With DFT (PBEsol), we obtain for TiO₂(B) (+1.2% uniaxial strain along [010]) a mean electron mass of 2.13 m_e. When unstrained TiO2 (anatase, I41/amd) is measured, the electron mass is 1 m_e (approximate).

With hybrid DFT (HSE06), we obtain for a nanosheet of S3 Se1 W2 a computed band gap of 2.39 eV.